## decomposition of SiBrCl2* into SiCl2* and Br* over the Mo/Si-terminated (110) facet of MoSi2 in its tetragonal phase
rev-vdW-DF2 results
Si–Br distance in the transition state, breaking bond: 3.04 angstrom
magnitude of the imaginary vibrational wavenumber at the saddle point, slab kept rigid: 40 cm⁻¹
q_Bader(ads) at the TS: -0.57 e
ZPE correction to E_a,fwd: 0.00 eV